Computed values

Task: estimate the DFT-HSE06 result for the (210) surface of MgHg3Te4 in P-43m (top layer half a layer of Hg, then half a layer of Te, Mg (out of MgHg) and 2 Te, from the bulk band edges).
Answer: electron affinity 4.55 eV

Q: What does r2SCAN+rVV10 with HSE06 band edges give for Re_Mo in 3R-MoSeS in R3m?
A: The transition level above valence band (+1/0) is 1.19 eV and the transition level below conduction band (+1/0) is 0.19 eV.

Q: What does DFT-HSE06 give for O_i in K3MnCrO8 in R3m?
A: The transition level above valence band (+2/+1) is 0.11 eV, the transition level below conduction band (+2/+1) is 1.94 eV, the transition level above valence band (+1/0) is 1.13 eV and the transition level below conduction band (+1/0) is 0.92 eV.

Task: estimate the r2SCAN with HSE06 band edges result for Al_Zn in CdZnS2 in Pna21.
Answer: transition level above valence band (+1/0) 2.65 eV and transition level below conduction band (+1/0) 0.03 eV